DFT results

When one Kr atom in amorphous SiOCN with 11 at.% H (Si40O40N18C10H14 model) (in the ring of 9 Si, 6 N and 3 O atoms forming one cell's bottleneck, centered 1.64 Å from the closest atom of the undeformed glass, with a closest contact of 2.42 Å between Kr and H) is calculated with r²SCAN+rVV10 (remark: not checked against measurements; the glass is a bond-switching model), the ETS − E_gas for permeation (TS: highest point of the easiest path through the glass, gas: free-gas reference state) is 1.52 eV, the energy barrier for diffusion along the easiest path through the glass (highest point minus lowest-energy site) is 1.86 eV and the zero-point energy correction to the permeation barrier is 0.02 eV. When one Ne atom in amorphous SiO2 (at one cell's bottleneck, in a ring of 6 Si and 6 O atoms, centred 2.3 Å from the nearest atom of the undisturbed glass, closest contact Ne to O 2.51 Å) is calculated with rev-vdW-DF2 on r²SCAN+rVV10 geometries (remark: not checked against measurements; a learned potential made the glass), the ETS − E_gas for permeation (TS: highest point of the easiest path through the glass, gas: free-gas reference state) is 0.42 eV and the energy barrier for diffusion along the easiest path through the glass (highest point minus lowest-energy site) is 0.53 eV. We ran r²SCAN on r²SCAN+rVV10 geometries on one CO molecule in PSG with a cation fraction P/(P + Si) of 1/9 (model Si32P4O74) (at the migration bottleneck of one glass model, inside a ring with 9 Si, 1 P and 10 O members, centred 2.13 Å from the nearest atom before gas insertion, tightest contact 2.47 Å from guest C to host O) (remark: not checked against measurements; the glass is a bond-switching model) and found that its ETS − E_gas for permeation (TS: highest point of the easiest path through the glass, gas: free-gas reference state) is 0.95 eV and its energy barrier for diffusion along the easiest path through the glass (highest point minus lowest-energy site) is 0.97 eV. When one Cl2 molecule in Si28B6P4O75 glass (a borophosphosilicate with Si, B and P in the atomic proportions 14:3:2) is calculated with rev-vdW-DF2 on r²SCAN+rVV10 geometries (remark: not checked against measurements; the glass is a bond-switching model; in some cells a lower path may be missing), the 5-cell median of the bottleneck energy on the easiest permeation path through the glass, relative to the permeant in vacuum is 1.36 eV and the median diffusion activation energy ED (5 cells, maximum along the most favourable pathway through the glass, measured from the most stable site) is 1.61 eV. We ran r²SCAN+rVV10 on one H2 molecule in Al3O3N (amorphous) (at the migration bottleneck of one glass model, inside a ring with 5 Al, 2 N and 3 O members, centred 1.67 Å from the nearest atom before gas insertion, tightest contact 1.71 Å from guest H to host O) (remark: not checked against measurements; a learned potential made the glass; bonds of the glass change; for the intact gas, which may also react with the glass) and found that its ETS − E_gas for permeation (TS: highest point of the easiest path through the glass, gas: free-gas reference state) is 2.21 eV, its energy barrier for diffusion along the easiest path through the glass (highest point minus lowest-energy site) is 1.80 eV and its zero-point energy correction to the permeation barrier is 0.21 eV. When one NH3 molecule in a-SiCN:H with 39 at.% H (modeled as Si36N22C28H54) (passing through a ring of 12 Si, 5 C and 7 N at one cell's bottleneck, centered 1.38 Å from the nearest atom of the glass before gas insertion, closest approach H to H 1.83 Å) is calculated with PBE0-D3(BJ) on r²SCAN+rVV10 geometries (remark: not checked against measurements; the glass is a bond-switching model; a lower path may be missing), the ETS − E_gas for permeation (TS: highest point of the easiest path through the glass, gas: free-gas reference state) is 1.11 eV and the energy barrier for diffusion along the easiest path through the glass (highest point minus lowest-energy site) is 1.72 eV. We ran r²SCAN+rVV10 on one Ne atom in a-BN (sp²) (at the bottleneck of one simulation cell, within a ring of 7 B and 7 N, centered 1.63 Å from the nearest atom of the unperturbed glass, shortest contact Ne···N 2.33 Å) (remark: not checked against measurements; the glass is a bond-switching model; bonds of the glass change) and found that its ETS − E_gas for permeation (TS: highest point of the easiest path through the glass, gas: free-gas reference state) is 1.56 eV, its energy barrier for diffusion along the easiest path through the glass (highest point minus lowest-energy site) is 1.75 eV and its zero-point energy correction to the permeation barrier is 0.04 eV. We ran r²SCAN+rVV10 on one Kr atom in AlN (amorphous) (diffusion bottleneck in a single cell, its center 1.99 Å from the closest atom of the guest-free glass, closest contact d(Kr–Al) = 2.35 Å) (remark: not checked against measurements; a learned potential made the glass; bonds of the glass change; a lower path may be missing) and found that its ETS − E_gas for permeation (TS: highest point of the easiest path through the glass, gas: free-gas reference state) is 8.57 eV, its energy barrier for diffusion along the easiest path through the glass (highest point minus lowest-energy site) is 4.26 eV and its zero-point energy correction to the permeation barrier is 0.03 eV. We ran r²SCAN on r²SCAN+rVV10 geometries on one Ne atom in amorphous Nb2O5 (at one cell's bottleneck, in a ring of 5 Nb and 5 O atoms, centred 2.13 Å from the nearest atom of the undisturbed glass, closest contact Ne to O 2.33 Å) (remark: not checked against measurements; a learned potential made the glass) and found that its ETS − E_gas for permeation (TS: highest point of the easiest path through the glass, gas: free-gas reference state) is 0.77 eV and its energy barrier for diffusion along the easiest path through the glass (highest point minus lowest-energy site) is 0.78 eV. When one CO molecule in amorphous SiO2 with one OH group to six Si (modelled as Si36O75H6) (at one cell's bottleneck, in a ring of 7 Si and 7 O atoms, centred 2.08 Å from the nearest atom of the undisturbed glass, closest contact O to O 2.45 Å) is calculated with r²SCAN+rVV10 (remark: not checked against measurements; the glass is a bond-switching model), the ETS − E_gas for permeation (TS: highest point of the easiest path through the glass, gas: free-gas reference state) is 0.98 eV, the energy barrier for diffusion along the easiest path through the glass (highest point minus lowest-energy site) is 1.26 eV and the zero-point energy correction to the permeation barrier is 0.06 eV. We ran rev-vdW-DF2 on r²SCAN+rVV10 geometries on one N2 molecule in Al2O3 (amorphous) (diffusion bottleneck in a single cell, its center 1.65 Å from the closest atom of the guest-free glass, closest contact d(N–Al) = 1.89 Å) (remark: not checked against measurements; a learned potential made the glass; bonds of the glass change; for the intact gas, which may also react with the glass; the gas only turns or shifts at the saddle; the gas is partly an ion, which semilocal DFT favours; a lower path may be missing) and found that its ETS − E_gas for permeation (TS: highest point of the easiest path through the glass, gas: free-gas reference state) is 5.34 eV and its energy barrier for diffusion along the easiest path through the glass (highest point minus lowest-energy site) is 4.64 eV. We ran r²SCAN on r²SCAN+rVV10 geometries on one HF molecule in amorphous Si4O5N2 (at one cell's bottleneck, in a ring of 8 Si, 1 N and 7 O atoms, centred 2.34 Å from the nearest atom of the undisturbed glass, closest contact H to O 1.80 Å) (remark: not checked against measurements; a learned potential made the glass; for the intact gas, which may also react with the glass; one of the path's saddles is unconfirmed, so the barrier may be too low; the top is approximate, as no saddle converged) and found that its ETS − E_gas for permeation (TS: highest point of the easiest path through the glass, gas: free-gas reference state) is 0.12 eV and its energy barrier for diffusion along the easiest path through the glass (highest point minus lowest-energy site) is 0.56 eV. We ran PBE0-D3(BJ) on r²SCAN+rVV10 geometries on one Ne atom in Si2N2O (amorphous) (at the migration bottleneck of one glass model, inside a ring with 7 Si, 6 N and 1 O members, centred 1.86 Å from the nearest atom before gas insertion, tightest contact 2.14 Å from guest Ne to host O) (remark: not checked against measurements; a learned potential made the glass) and found that its ETS − E_gas for permeation (TS: highest point of the easiest path through the glass, gas: free-gas reference state) is 1.86 eV and its energy barrier for diffusion along the easiest path through the glass (highest point minus lowest-energy site) is 1.66 eV. When one Xe atom in silicon oxycarbide (amorphous, 9 at% C, 0 at% H, model formula Si42C10O64) (at the bottleneck of one simulation cell, within a ring of 9 Si and 9 O, centered 2.46 Å from the nearest atom of the unperturbed glass, shortest contact Xe···O 2.73 Å) is calculated with r²SCAN on r²SCAN+rVV10 geometries (remark: not checked against measurements; the glass is a bond-switching model), the ETS − E_gas for permeation (TS: highest point of the easiest path through the glass, gas: free-gas reference state) is 1.89 eV and the energy barrier for diffusion along the easiest path through the glass (highest point minus lowest-energy site) is 1.94 eV. When one Ar atom in Si27C18O45H54 model of organosilicate glass (SiCOH) with a methyl-to-silicon ratio of 2:3 (diffusion bottleneck in a single cell, its center 1.54 Å from the closest atom of the guest-free glass, closest contact d(Ar–H) = 2.60 Å) is calculated with r²SCAN+rVV10 (remark: not checked against measurements; the glass is a bond-switching model), the ETS − E_gas for permeation (TS: highest point of the easiest path through the glass, gas: free-gas reference state) is 0.29 eV, the energy barrier for diffusion along the easiest path through the glass (highest point minus lowest-energy site) is 0.55 eV and the zero-point energy correction to the permeation barrier is 0.01 eV. We ran r²SCAN+rVV10 on one triplet O2 molecule in Al2SiO5 (amorphous) (remark: not checked against measurements; a learned potential made the glass; the search can miss sites where the gas takes an electron or reacts) and found that its 5-cell median of the bottleneck energy on the easiest permeation path through the glass, relative to the permeant in vacuum is 2.37 eV and its E_perm incl. ZPE (top of easiest path through the glass vs. free gas, median of 5 cells) is 2.43 eV. We ran r²SCAN+rVV10 on one Ar atom in hydrogenated amorphous SiC with 42 atomic percent hydrogen (simulated as Si40C44H60) (bottleneck of one cell, ring atoms: 12 Si and 12 C, center to nearest atom of unperturbed glass: 1.4 Å, shortest contact: 2.23 Å for Ar–H) (remark: not checked against measurements; the glass is a bond-switching model) and found that its ETS − E_gas for permeation (TS: highest point of the easiest path through the glass, gas: free-gas reference state) is 2.39 eV, its energy barrier for diffusion along the easiest path through the glass (highest point minus lowest-energy site) is 2.04 eV and its zero-point energy correction to the permeation barrier is 0.03 eV. When one Kr atom in Si3N4 (amorphous) (at the migration bottleneck of one model cell, inside a ring containing 5 Si and 5 N, centre 1.68 Å from the nearest atom of the guest-free glass, minimum guest–host distance 2.39 Å (Kr–Si)) is calculated with PBE0-D3(BJ) on r²SCAN+rVV10 geometries (remark: not checked against measurements; a learned potential made the glass; bonds of the glass change; a lower path may be missing), the ETS − E_gas for permeation (TS: highest point of the easiest path through the glass, gas: free-gas reference state) is 8.31 eV and the energy barrier for diffusion along the easiest path through the glass (highest point minus lowest-energy site) is 6.84 eV. When one Ar atom in amorphous SiBCN with 8 at.% H (Si28B24N54C8H10 model) (at the bottleneck of one simulation cell, in a ring of 4 Si, 4 B, 2 C and 6 N atoms, centered 1.71 Å from the nearest atom of the unperturbed glass, shortest contact Ar–H 2.22 Å) is calculated with r²SCAN on r²SCAN+rVV10 geometries (remark: not checked against measurements; the glass is a bond-switching model), the ETS − E_gas for permeation (TS: highest point of the easiest path through the glass, gas: free-gas reference state) is 1.67 eV and the energy barrier for diffusion along the easiest path through the glass (highest point minus lowest-energy site) is 1.75 eV. When one Ne atom in FSG dielectric (SiOF) with [F] = 7 at.% (Si36F8O68) (at the bottleneck of one simulation cell, within a ring of 7 Si and 7 O, centered 2.04 Å from the nearest atom of the unperturbed glass, shortest contact Ne···O 2.49 Å) is calculated with PBE0-D3(BJ) on r²SCAN+rVV10 geometries (remark: not checked against measurements; the glass is a bond-switching model), the ETS − E_gas for permeation (TS: highest point of the easiest path through the glass, gas: free-gas reference state) is 0.33 eV and the energy barrier for diffusion along the easiest path through the glass (highest point minus lowest-energy site) is 0.39 eV. When one Ar atom in amorphous hydrogenated silicon nitride (SiN:H) with 20 atomic percent hydrogen (simulation cell Si44N62H26) is calculated with r²SCAN on r²SCAN+rVV10 geometries (remark: not checked against measurements; the glass is a bond-switching model), the 5-cell median of the bottleneck energy on the easiest permeation path through the glass, relative to the permeant in vacuum is 3.48 eV and the median diffusion activation energy ED (5 cells, maximum along the most favourable pathway through the glass, measured from the most stable site) is 2.80 eV. We ran rev-vdW-DF2 on r²SCAN+rVV10 geometries on one NO molecule in a-SiCN:H with 21 at.% H (modeled as Si46N32C26H28) (in the ring of 11 Si, 7 C and 4 N atoms forming one cell's bottleneck, centered 1.89 Å from the closest atom of the undeformed glass, with a closest contact of 2.05 Å between O and H) (remark: not checked against measurements; the glass is a bond-switching model; the search can miss sites where the gas takes an electron or reacts; for the intact gas, which may also react with the glass) and found that its ETS − E_gas for permeation (TS: highest point of the easiest path through the glass, gas: free-gas reference state) is 0.35 eV and its energy barrier for diffusion along the easiest path through the glass (highest point minus lowest-energy site) is 0.70 eV. When one Ar atom in amorphous ZrO2 (at one cell's bottleneck, in a ring of 5 Zr and 5 O atoms, centred 1.39 Å from the nearest atom of the undisturbed glass, closest contact Ar to O 2.55 Å) is calculated with PBE0-D3(BJ) on r²SCAN+rVV10 geometries (remark: not checked against measurements; a learned potential made the glass; bonds of the glass change; a lower path may be missing), the ETS − E_gas for permeation (TS: highest point of the easiest path through the glass, gas: free-gas reference state) is 5.55 eV and the energy barrier for diffusion along the easiest path through the glass (highest point minus lowest-energy site) is 3.59 eV. When one CO2 molecule in amorphous hydrogenated carbon (a-C:H) containing 36 at.% hydrogen (C96H54 model) is calculated with r²SCAN+rVV10 (remark: not checked against measurements; the glass is a bond-switching model; for the intact gas, which may also react with the glass), the 5-cell median of the bottleneck energy on the easiest permeation path through the glass, relative to the permeant in vacuum is 1.83 eV, the E_perm incl. ZPE (top of easiest path through the glass vs. free gas, median of 5 cells) is 1.88 eV, the median diffusion activation energy ED (5 cells, maximum along the most favourable pathway through the glass, measured from the most stable site) is 1.90 eV and the ZPE-corrected diffusion barrier (highest point on the lowest-barrier path through the glass, relative to the most stable site, median of 5 cells) is 1.90 eV. We ran r²SCAN on r²SCAN+rVV10 geometries on one He atom in amorphous organosilicate dielectric (SiCOH) averaging 0.33 methyl groups per silicon atom (simulated as Si30C10O55H30) (bottleneck of one cell, ring atoms: 9 Si and 9 O, center to nearest atom of unperturbed glass: 2.13 Å, shortest contact: 2.21 Å for He–H) (remark: not checked against measurements; the glass is a bond-switching model; the top is approximate, as no saddle converged) and found that its ETS − E_gas for permeation (TS: highest point of the easiest path through the glass, gas: free-gas reference state) is 0.10 eV and its energy barrier for diffusion along the easiest path through the glass (highest point minus lowest-energy site) is 0.10 eV. When one Xe atom in Si32C16O48H32 supercell representing OSG (SiCOH) with one CH2 bridge per three oxygen bridges (in the ring of 8 Si, 1 C and 7 O atoms forming one cell's bottleneck, centered 1.81 Å from the closest atom of the undeformed glass, with a closest contact of 2.71 Å between Xe and H) is calculated with r²SCAN+rVV10 (remark: not checked against measurements; the glass is a bond-switching model), the ETS − E_gas for permeation (TS: highest point of the easiest path through the glass, gas: free-gas reference state) is 1.18 eV, the energy barrier for diffusion along the easiest path through the glass (highest point minus lowest-energy site) is 1.50 eV and the zero-point energy correction to the permeation barrier is 0.01 eV.